Calculated properties

| Crystal | Space group | System | Functional | Remark | Result |
|---|---|---|---|---|---|
| epsilon-HFeO2 | Pmn21 | (100) surface, 8.3 Å film | DFT (LDA) | doubtful | vacuum work function 5.58 eV |
| (010)-oriented Sc2IrCoGa4 surface | Amm2, No. 38 | 10.2 Å film | hybrid DFT (HSE06) | - | density of states within about 0.2 eV of the Fermi energy 0.553 states/eV per atom |